Simulation summary

r2SCAN run on Al2 O6 Se1 (No. 58) finished: centre of the most intense infrared absorption band = 527 cm-1, IR intensity of the most intense mode = 1412 km/mol, ΣI_IR = 6792 km/mol, wavenumber of the highest-lying longitudinal polar phonon = 879 cm-1